- spinel Cu₂GeO₄: PBE+D3 electronic density of states near the Fermi level (within about 0.4 eV) 0.516 states/eV per atom